Task: estimate the harmonic transition-state theory on rev-vdW-DF2 result for the reaction Me-amd* → CH3NC(CH3)NCH2* + H* on Al-terminated θ-CuAl2(001) (Me-amd: N,N'-dimethylacetamidinate) (remark: this method missed its lab check on barriers).
Answer: lg(k<sub>fwd</sub>/s⁻¹) at 200 °C 2.4, lg(k<sub>fwd</sub>/s⁻¹) at 300 °C 4.0, lg(k<sub>fwd</sub>/s⁻¹) at 400 °C 5.2 and log10 of the site-normalized backward rate constant in s⁻¹ at unit coverages, 300 °C 4.3

Q: What does harmonic transition-state theory on rev-vdW-DF2 give for the reaction CH2CCHC(CH2)OH* → CH2CCHC(CH2)O* + H* on Mo(111) (remark: this method missed its lab check on barriers)?
A: The lg(k<sub>fwd</sub>/s⁻¹) at 200 °C is 13.0, the lg(k<sub>fwd</sub>/s⁻¹) at 300 °C is 13.0, the lg(k<sub>fwd</sub>/s⁻¹) at 400 °C is 13.1, the log10 of the site-normalized backward rate constant in s⁻¹ at unit coverages, 300 °C is 0.7 and the base-10 logarithm of the reactive sticking coefficient at 300 °C is 0.0.

Q: What does harmonic transition-state theory on optB88-vdW//rev-vdW-DF2 give for Rh(cyclo-C(CHCH<sub>3</sub>)CHCHCHCH)* → Rh* + cyclo-C(CHCH<sub>3</sub>)CHCHCHCH* on Rh(111) (remark: the same calculation in rev-vdW-DF2 missed its lab check on barriers)?
A: The lg(k<sub>fwd</sub>/s⁻¹) at 200 °C is 9.7, the lg(k<sub>fwd</sub>/s⁻¹) at 300 °C is 10.2, the lg(k<sub>fwd</sub>/s⁻¹) at 400 °C is 10.6 and the log10 of the site-normalized backward rate constant in s⁻¹ at unit coverages, 300 °C is 9.6.

Q: What does harmonic transition-state theory on RPBE//rev-vdW-DF2 give for the reaction TiCl4* + Si* → TiCl3* + SiCl* on Si-terminated C54-TiSi2(111) (remark: the surface itself rearranges)?
A: The log10 of the forward rate coefficient in s⁻¹ per surface site at 200 °C, for unit coverages of the reactants is 6.7, the log10 of the forward rate coefficient in s⁻¹ per surface site at 300 °C, for unit coverages of the reactants is 7.7 and the log10 of the forward rate coefficient in s⁻¹ per surface site at 400 °C, for unit coverages of the reactants is 8.4.

Task: estimate the harmonic transition-state theory on rev-vdW-DF2 result for splitting of chemisorbed Ru(CH<sub>3</sub>CH) into a ruthenium adatom and adsorbed CH<sub>3</sub>CH on Ru(10-15) (remark: this method missed its lab check on barriers).
Answer: lg(k<sub>fwd</sub>/s⁻¹) at 200 °C 5.2, lg(k<sub>fwd</sub>/s⁻¹) at 300 °C 6.6, lg(k<sub>fwd</sub>/s⁻¹) at 400 °C 7.5 and log10 of the site-normalized backward rate constant in s⁻¹ at unit coverages, 300 °C 7.3

Task: estimate the harmonic transition-state theory on rev-vdW-DF2 result for the reaction Ni(Cp)* → Ni* + (Cp)* on Ni/Si-terminated NiSi(111) (remark: this method missed its lab check on barriers).
Answer: lg(k<sub>fwd</sub>/s⁻¹) at 200 °C 1.6, lg(k<sub>fwd</sub>/s⁻¹) at 300 °C 3.6, lg(k<sub>fwd</sub>/s⁻¹) at 400 °C 4.9 and log10 of the site-normalized backward rate constant in s⁻¹ at unit coverages, 300 °C 2.3

Q: What does harmonic transition-state theory on RPBE//rev-vdW-DF2 give for the MoSi<sub>2</sub>(110) surface step CH<sub>3</sub>NCH<sub>2</sub>(a) → CH<sub>3</sub>NCH(a) + H(a) (tetragonal phase, Mo/Si-terminated)?
A: The lg(k<sub>fwd</sub>/s⁻¹) at 200 °C is 7.8, the lg(k<sub>fwd</sub>/s⁻¹) at 300 °C is 8.8, the lg(k<sub>fwd</sub>/s⁻¹) at 400 °C is 9.5, the log10 of the site-normalized backward rate constant in s⁻¹ at unit coverages, 300 °C is 7.0 and the base-10 logarithm of the reactive sticking coefficient at 300 °C is -1.0.

Q: What does harmonic transition-state theory on rev-vdW-DF2 give for the surface reaction CH<sub>3</sub>CH_ads → CH<sub>2</sub>CH_ads + H_ads on single-crystal W(110) (remark: this method missed its lab check on barriers)?
A: The lg(k<sub>fwd</sub>/s⁻¹) at 200 °C is 12.0, the lg(k<sub>fwd</sub>/s⁻¹) at 300 °C is 12.2, the lg(k<sub>fwd</sub>/s⁻¹) at 400 °C is 12.3 and the log10 of the site-normalized backward rate constant in s⁻¹ at unit coverages, 300 °C is 4.2.

Task: estimate the harmonic transition-state theory on optB88-vdW//rev-vdW-DF2 result for the surface reaction AlH(CH<sub>3</sub>)<sub>2</sub>F(ads) + TaF<sub>4</sub>(ads) → Al(CH<sub>3</sub>)<sub>2</sub>F(ads) + TaHF<sub>4</sub>(ads) on Al-terminated Al<sub>3</sub>Ta(110) (remark: the same calculation in rev-vdW-DF2 missed its lab check on barriers; no saddle, as the path falls straight to the products).
Answer: log10 of the forward rate coefficient in s⁻¹ per surface site at 200 °C, for unit coverages of the reactants 6.6, log10 of the forward rate coefficient in s⁻¹ per surface site at 300 °C, for unit coverages of the reactants 7.5, log10 of the forward rate coefficient in s⁻¹ per surface site at 400 °C, for unit coverages of the reactants 8.1 and log10 of the site-normalized backward rate constant in s⁻¹ at unit coverages, 300 °C 10.1

Task: estimate the harmonic transition-state theory on rev-vdW-DF2 result for the reaction Si2H6* → SiH3SiH2* + H* on Si-terminated ZrSi2(021) (axes c < a < b) (remark: this method missed its lab check on barriers; a pose with a barely broken bond is lower).
Answer: lg(k<sub>fwd</sub>/s⁻¹) at 200 °C 12.1, lg(k<sub>fwd</sub>/s⁻¹) at 300 °C 12.2 and lg(k<sub>fwd</sub>/s⁻¹) at 400 °C 12.2

Q: What does harmonic transition-state theory on rev-vdW-DF2 give for the elementary step CH<sub>3</sub>CNCH<sub>2</sub>* → CH<sub>3</sub>CNCH* + H* on the Ni-terminated (100) surface of δ-Ni<sub>2</sub>Si (axes b < a < c) (remark: this method missed its lab check on barriers)?
A: The lg(k<sub>fwd</sub>/s⁻¹) at 200 °C is 5.5, the lg(k<sub>fwd</sub>/s⁻¹) at 300 °C is 6.9, the lg(k<sub>fwd</sub>/s⁻¹) at 400 °C is 7.8 and the log10 of the site-normalized backward rate constant in s⁻¹ at unit coverages, 300 °C is 9.4.

Task: estimate the harmonic transition-state theory on rev-vdW-DF2 result for the elementary step CH2CF2* + * → CHCF2* + H* on Ir(111) (remark: this method missed its lab check on barriers).
Answer: lg(k<sub>fwd</sub>/s⁻¹) at 200 °C 10.4, lg(k<sub>fwd</sub>/s⁻¹) at 300 °C 10.8, lg(k<sub>fwd</sub>/s⁻¹) at 400 °C 11.1, log10 of the site-normalized backward rate constant in s⁻¹ at unit coverages, 300 °C 8.5 and base-10 logarithm of the reactive sticking coefficient at 300 °C 0.0

Task: estimate the harmonic transition-state theory on rev-vdW-DF2 result for the reaction RhCp(CO)* → Rh(CO)* + (Cp)* on Al/Rh-terminated RhAl(110) (remark: this method missed its lab check on barriers).
Answer: lg(k<sub>fwd</sub>/s⁻¹) at 200 °C 4.3, lg(k<sub>fwd</sub>/s⁻¹) at 300 °C 5.8, lg(k<sub>fwd</sub>/s⁻¹) at 400 °C 6.9 and log10 of the site-normalized backward rate constant in s⁻¹ at unit coverages, 300 °C 10.7

Q: What does harmonic transition-state theory on rev-vdW-DF2 give for Ir(CH<sub>2</sub>CHCH<sub>2</sub>)(CH<sub>2</sub>CHCH)* decomposition to Ir(CH<sub>2</sub>CHCH<sub>2</sub>)* + CH<sub>2</sub>CHCH* on an Si-terminated IrSi(011) slab with axes labelled so that b < a < c (remark: this method missed its lab check on barriers; the barrier may be too low, as DFT didn't follow the whole path)?
A: The lg(k<sub>fwd</sub>/s⁻¹) at 200 °C is 10.3, the lg(k<sub>fwd</sub>/s⁻¹) at 300 °C is 10.9, the lg(k<sub>fwd</sub>/s⁻¹) at 400 °C is 11.4 and the log10 of the site-normalized backward rate constant in s⁻¹ at unit coverages, 300 °C is 6.8.

Task: estimate the harmonic transition-state theory on optB88-vdW//rev-vdW-DF2 result for formation of cyclo[C(CH<sub>2</sub>)CCHCHCH]* and H* from cyclo[C(CH<sub>2</sub>)CHCHCHCH]* on the Al<sub>3</sub>Sc(111) facet with Al/Sc termination (remark: the same calculation in rev-vdW-DF2 missed its lab check on barriers).
Answer: lg(k<sub>fwd</sub>/s⁻¹) at 200 °C -1.7, lg(k<sub>fwd</sub>/s⁻¹) at 300 °C 0.9, lg(k<sub>fwd</sub>/s⁻¹) at 400 °C 2.7, log10 of the site-normalized backward rate constant in s⁻¹ at unit coverages, 300 °C 0.7 and base-10 logarithm of the reactive sticking coefficient at 300 °C 0.0

Q: What does harmonic transition-state theory on optB88-vdW//rev-vdW-DF2 give for *BH<sub>3</sub> + *Cl → *BH<sub>2</sub> + *HCl on Cu(111) (remark: the same calculation in rev-vdW-DF2 missed its lab check on barriers)?
A: The log10 of the forward rate coefficient in s⁻¹ per surface site at 200 °C, for unit coverages of the reactants is -2.7, the log10 of the forward rate coefficient in s⁻¹ per surface site at 300 °C, for unit coverages of the reactants is 0.2, the log10 of the forward rate coefficient in s⁻¹ per surface site at 400 °C, for unit coverages of the reactants is 2.2 and the log10 of the site-normalized backward rate constant in s⁻¹ at unit coverages, 300 °C is 11.0.

Task: estimate the harmonic transition-state theory on r2SCAN+rVV10//rev-vdW-DF2 result for the reaction Co(iPr-amd)* → Co* + iPr-amd* on Co(0001) (iPr-amd: N,N'-diisopropylacetamidinate) (remark: the same calculation in rev-vdW-DF2 missed its lab check on barriers).
Answer: lg(k<sub>fwd</sub>/s⁻¹) at 200 °C 6.8, lg(k<sub>fwd</sub>/s⁻¹) at 300 °C 7.8, lg(k<sub>fwd</sub>/s⁻¹) at 400 °C 8.5 and log10 of the site-normalized backward rate constant in s⁻¹ at unit coverages, 300 °C 8.6

Q: What does harmonic transition-state theory on rev-vdW-DF2 give for SiI<sub>2</sub>CH<sub>3</sub>* decomposition to CH<sub>3</sub>* + SiI<sub>2</sub>* on an Si-terminated PtSi(011) slab with axes labelled so that b < a < c (remark: this method missed its lab check on barriers)?
A: The lg(k<sub>fwd</sub>/s⁻¹) at 200 °C is -0.1, the lg(k<sub>fwd</sub>/s⁻¹) at 300 °C is 2.1, the lg(k<sub>fwd</sub>/s⁻¹) at 400 °C is 3.8 and the log10 of the site-normalized backward rate constant in s⁻¹ at unit coverages, 300 °C is -1.1.

Q: What does harmonic transition-state theory on RPBE//rev-vdW-DF2 give for the dissociation step *Al(CH<sub>2</sub>CHCH<sub>2</sub>)I → *AlI + *CH<sub>2</sub>CHCH<sub>2</sub> on the (110) facet of CoAl terminated by both Al and Co (remark: an earlier saddle may be higher)?
A: The lg(k<sub>fwd</sub>/s⁻¹) at 200 °C is 11.9, the lg(k<sub>fwd</sub>/s⁻¹) at 300 °C is 12.1, the lg(k<sub>fwd</sub>/s⁻¹) at 400 °C is 12.3 and the log10 of the site-normalized backward rate constant in s⁻¹ at unit coverages, 300 °C is 8.3.

Q: What does harmonic transition-state theory on optB88-vdW//rev-vdW-DF2 give for Al(CH<sub>3</sub>CH(CH<sub>2</sub>)CH<sub>3</sub>)2Cl* → Al(CH<sub>3</sub>CH(CH<sub>2</sub>)CH<sub>3</sub>)2* + Cl* on the Al-terminated Al<sub>3</sub>Ti(110) surface (remark: the same calculation in rev-vdW-DF2 missed its lab check on barriers)?
A: The lg(k<sub>fwd</sub>/s⁻¹) at 200 °C is 8.8, the lg(k<sub>fwd</sub>/s⁻¹) at 300 °C is 9.5, the lg(k<sub>fwd</sub>/s⁻¹) at 400 °C is 9.9, the log10 of the site-normalized backward rate constant in s⁻¹ at unit coverages, 300 °C is 9.2 and the base-10 logarithm of the reactive sticking coefficient at 300 °C is 0.0.

Task: estimate the harmonic transition-state theory on rev-vdW-DF2 result for Ti(NH)I<sub>2</sub>(ads) → TiNI<sub>2</sub>(ads) + H(ads) on TiN(100) with mixed N/Ti termination (remark: this method missed its lab check on barriers).
Answer: lg(k<sub>fwd</sub>/s⁻¹) at 200 °C 0.5, lg(k<sub>fwd</sub>/s⁻¹) at 300 °C 2.5, lg(k<sub>fwd</sub>/s⁻¹) at 400 °C 4.0 and log10 of the site-normalized backward rate constant in s⁻¹ at unit coverages, 300 °C 8.6

Q: What does harmonic transition-state theory on RPBE//rev-vdW-DF2 give for SiHN(CH<sub>3</sub>)<sub>2</sub>(ads) → SiN(CH<sub>3</sub>)<sub>2</sub>(ads) + H(ads) on CoSi(100) with mixed Co/Si termination?
A: The lg(k<sub>fwd</sub>/s⁻¹) at 200 °C is 10.2, the lg(k<sub>fwd</sub>/s⁻¹) at 300 °C is 10.9 and the lg(k<sub>fwd</sub>/s⁻¹) at 400 °C is 11.3.

Task: estimate the harmonic transition-state theory on optB88-vdW//rev-vdW-DF2 result for HN(CH<sub>3</sub>)<sub>2</sub>_ads → N(CH<sub>3</sub>)<sub>2</sub>_ads + H_ads on silicon-terminated CoSi<sub>2</sub>(111) (remark: the same calculation in rev-vdW-DF2 missed its lab check on barriers).
Answer: lg(k<sub>fwd</sub>/s⁻¹) at 200 °C 5.7, lg(k<sub>fwd</sub>/s⁻¹) at 300 °C 7.1, lg(k<sub>fwd</sub>/s⁻¹) at 400 °C 8.1, log10 of the site-normalized backward rate constant in s⁻¹ at unit coverages, 300 °C 6.7 and base-10 logarithm of the reactive sticking coefficient at 300 °C -0.2

Q: What does harmonic transition-state theory on rev-vdW-DF2 give for Me-amd* + SiI<sub>2</sub>* formation from SiI<sub>2</sub>N(C(CH<sub>3</sub>)(NCH<sub>3</sub>))(CH<sub>3</sub>)* on (110)-oriented, Ru/Si-terminated RuSi in its CsCl-type phase (Me-amd: N,N'-dimethylacetamidinate) (remark: this method missed its lab check on barriers; further bonds break past the saddle)?
A: The lg(k<sub>fwd</sub>/s⁻¹) at 200 °C is 7.8, the lg(k<sub>fwd</sub>/s⁻¹) at 300 °C is 8.6, the lg(k<sub>fwd</sub>/s⁻¹) at 400 °C is 9.2 and the log10 of the site-normalized backward rate constant in s⁻¹ at unit coverages, 300 °C is 10.2.